Simulation summary

interstitial Ga near the interface of amorphous SiO$_{2}$ on amorphous InGaZnO$_{4}$ (model 2), site in a-SiO$_{2}$ at 2.3 Å from interface no. 2, coordinated by 4 O in the +3 state and by 1 O in the +1 state
functional: HSE
remark: one site in one model; one charge is only metastable; not converged with the cell's size; its depth differs with its charge; this method missed its lab check
ε(+3/+2) − E$_{VBM}$, a-InGaZnO$_{4}$: 2.83 eV
E$_{C}$ − E$_{t}$ (+3/+2, a-InGaZnO$_{4}$): -0.21 eV
ε(+3/+2) − E$_{VBM}$, a-SiO$_{2}$: 3.69 eV
E$_{C}$ − E$_{t}$ (+3/+2, a-SiO$_{2}$): 3.79 eV